Computed values

Task: estimate the MS2 result for trigonal Al$_{3}$IrPt$_{5}$Zn$_{3}$ [P3m1].
Answer: crystal density 14.40 g/cm³ and total DOS at the Fermi energy 0.36 per eV per atom

Task: estimate the DFT-r2SCAN result for Heusler Co$_{2}$SnZr.
Answer: modulus of elasticity in shear 87 GPa and Young modulus 222 GPa

Q: What does r2SCAN+rVV10 give for Mg2BeTe3 [Cmc21]?
A: The crystal density is 4.15 g/cm³, the decomposition energy (negative if stable) is 29 meV/atom and the E$_{coh}$ per atom is 3.32 eV/atom.

Q: What does r2SCAN+rVV10 give for cubic HgNa$_{2}$Te [Fm$\bar{3}$m]?
A: The computed direct band gap is 1.09 eV.

Q: What does DFT-r2SCAN give for tetragonal B$_{2}$Cd$_{2}$Ir$_{5}$Si [P4/mbm]?
A: The magnetic moment per atom is 0.00 μB/atom.

Q: What does RPBE give for the (0001) surface of CoPt3 [R-3m] (remark: on the second side of (0001), next to Pt)?
A: The RPBE activation energy for O$_{2}$ dissociation from the gas phase is 0.78 eV, the O$_{2}$ dissociation TS energy (RPBE) is 0.78 eV and the RPBE energy of O$_{2}$ fragments coadsorbed on neighboring sites is 0.28 eV.

Task: estimate the DFT-r2SCAN result for V4Cr2Tc3 [P-3m1].
Answer: crystal density 8.28 g/cm³, E$_{coh}$ per atom 5.22 eV/atom and total DOS at the Fermi energy 0.618 per eV per atom

Task: estimate the r2SCAN+rVV10 result for monoclinic Cl$_{4}$Cs$_{2}$F$_{2}$Th [C2/m].
Answer: crystal density 4.20 g/cm³, decomposition energy (negative if stable) 62 meV/atom and E$_{coh}$ per atom 4.62 eV/atom

Task: estimate the DFT-r2SCAN result for the (0001) surface of trigonal Li$_{7}$PZn [P3m1].
Answer: surface energy 0.55 J m⁻²

Task: estimate the DFT-r2SCAN result for triclinic PdSi$_{15}$Ta$_{48}$ [P1].
Answer: bulk modulus K 219 GPa

Q: What does DFT-r2SCAN give for hexagonal BaBe$_{13}$ [P$\bar{6}$]?
A: The magnetic moment per atom is 0.00 μB/atom.

Experimentally, Bi2O4Sr (C2/m) has a density of 7.392 g/cm³ (from XRD lattice parameters).
Q: What does r2SCAN+rVV10 give for orthorhombic Bi$_{2}$O$_{4}$Sr [Pnma]?
A: The crystal density is 8.29 g/cm³, the decomposition energy (negative if stable) is 10 meV/atom and the E$_{coh}$ per atom is 4.50 eV/atom.